Simulation summary

formula & symmetry & functional & a [angstrom] & crystal density [g/cc] & S–neighbour distance averaged over the 4 closest atoms [angstrom] \\
\hline
Ga2SiS & I-42d & HSE06 hybrid DFT & 5.547 & 3.825 & 2.448 \\